Q: What does r²SCAN give for orthorhombic Li₃OsO₄ [Fdd2]?
A: The energy of formation is -1.7 eV/atom.

Q: What does r²SCAN give for orthorhombic KPdCl₃ [Pnma]?
A: The energy of formation is -1.3 eV/atom.

Task: estimate the r²SCAN result for L10 PtZn [P4/mmm].
Answer: energy of formation -0.6 eV/atom

Task: estimate the r2SCAN+U result for triclinic La₄Mn₂PdPtO₁₂ [P1̄].
Answer: energy of formation -2.6 eV/atom